1. ThAsS [P4/nmm, tetragonal]: TM (remark: doubtful: it includes the strain energy of another functional's geometry) formation energy -1.68 eV per atom
2. In2AlN2As [Imm2, orthorhombic]: SevenNet-0 (machine-learned potential) formation energy -0.18 eV per atom
3. NbCu2Zn3 [P4/mmm, tetragonal]: DFT-r2SCAN formation energy -0.12 eV per atom
4. MnAu2Ag6 [C2/m, monoclinic]: DFT (LDA) (remark: doubtful: it includes the strain energy of another functional's geometry) formation energy 0.10 eV per atom
5. Hf3Zr3C2P2 [Cm, monoclinic]: DFT-HSE06 (remark: doubtful: it includes the strain energy of another functional's geometry) formation energy -1.18 eV per atom
6. orthorhombic Ba2SiO4 [Pnma]: DFT-HSE06 (remark: doubtful: it includes the strain energy of another functional's geometry) formation energy -3.14 eV per atom; vs experimental value: formation enthalpy -2287.8 kJ/mol (298 K)
7. Pt2PdB [Cmcm, orthorhombic]: DFT-r2SCAN formation energy -0.25 eV per atom
8. PdNb2S4Se2 [C2/m], sheet, 1 layer: HSE06+D3(BJ) (remark: doubtful: it includes the strain energy of another functional's geometry) formation energy -0.82 eV per atom
9. A15 Nb3Ga: DFT-HSE06 (remark: doubtful: it includes the strain energy of another functional's geometry) formation energy -0.26 eV per atom
10. Fe4CoGa [P4/mmm, tetragonal]: DFT-HSE06 (remark: doubtful: it includes the strain energy of another functional's geometry) formation energy -0.13 eV per atom
11. Nb2VWC3 [R3m, rhombohedral]: DFT-r2SCAN formation energy -0.41 eV per atom
12. CdSn3Se4 [P4/mmm]: DFT-r2SCAN formation energy -0.46 eV per atom
13. KNi2TeSe [Cmcm, orthorhombic]: DFT-HSE06 formation energy -0.50 eV per atom
14. In4Ga4P7As [Cm, monoclinic]: DFT-r2SCAN formation energy -0.41 eV per atom
15. RbK2Tl3I6 [C2/m, monoclinic]: TPSS formation energy -1.16 eV per atom
16. WOBr2I2 [C2/m]: rVV10 formation energy -1.10 eV per atom
17. Ta3MnRu2 [P4/mmm, tetragonal]: DFT-HSE06 (remark: doubtful: it includes the strain energy of another functional's geometry) formation energy -0.20 eV per atom
18. W2B3 [Imm2]: PET-MAD-S 1.6 (machine-learned potential) formation energy -0.30 eV per atom
19. ZrSe2Br2 [P-1, triclinic]: r2SCAN+D3(BJ) formation energy -1.41 eV per atom
20. PbCd3Se3S [Cm, monoclinic]: DFT-HSE06 formation energy -0.65 eV per atom
21. Zr2TiC2 [C2/m, monoclinic]: DFT-HSE06 (remark: doubtful: it includes the strain energy of another functional's geometry) formation energy -0.86 eV per atom
22. CdZnHg2STe3 [Amm2, orthorhombic]: DFT-r2SCAN formation energy -0.39 eV per atom
23. Y5AgIn4 [P4/mmm, tetragonal]: DFT-PBEsol formation energy -0.52 eV per atom
24. Mg2SbPO6 [Cmcm]: SOGGA11 formation energy -1.99 eV per atom
25. Zr2RuRh [Amm2]: DFT-r2SCAN formation energy -0.75 eV per atom
26. Ag3CuIn3 [P6_3/mmc, hexagonal]: DFT-HSE06 (remark: doubtful: it includes the strain energy of another functional's geometry) formation energy 0.01 eV per atom
27. Pt3PdS8 [R-3m, rhombohedral], two-dimensional (2D) nanosheet, 1L: r2SCAN+D3(BJ) formation energy -0.37 eV per atom
28. MoWRh6Al4 [I4/mmm]: optPBE-vdW formation energy -0.75 eV per atom
29. ZrTaC2 [Pmmn, orthorhombic]: r2SCAN+rVV10 (remark: doubtful: it includes the strain energy of another functional's geometry) formation energy -0.94 eV per atom
30. Au2SnBi [P-6m2, hexagonal]: BLYP (remark: doubtful: it includes the strain energy of another functional's geometry) formation energy -0.04 eV per atom
31. Cu2VS4 [P-42m], sheet, 1 layer: rVV10 formation energy -0.50 eV per atom
32. BaSr3Pd [Cmc2_1, orthorhombic]: WC (remark: doubtful: it includes the strain energy of another functional's geometry) formation energy -0.27 eV per atom